Within r2SCAN on HSE06 geometries, Mo_Zr in monoclinic ZrO₂ (P2₁/c, monoclinic) (charge -1, spin 3/2, about C1 symmetry, nucleus: Zr with 7 O at 2.06 to 2.27 Å, 3.18 Å from the atom with the most spin) (remark: hardly checked against measurements for such a metal; the isotropic part lacks core polarization; in a test radical the isotropic part was over 25% off the all-electron value) is found to have an axial hyperfine parameter b of ⁹¹Zr (defined by A∥ = a + 2b) of -0.23 MHz.
The Sc_Hf–Ti_Hf pair in HfZrO₄ (Pc, monoclinic) (polar orthorhombic phase, Hf and Zr in alternate (001) planes, charge 0, spin 1/2, about C1 symmetry, nucleus: Zr with 7 O at 2.03 to 2.26 Å, 3.16 Å from the atom with the most spin) was studied in PBEsol on HSE06 geometries (remark: hardly checked against measurements for such a metal; a lower, rearranged state exists; the isotropic part lacks core polarization), where its axial hyperfine parameter b of ⁹¹Zr (defined by A∥ = a + 2b) equals -0.47 MHz.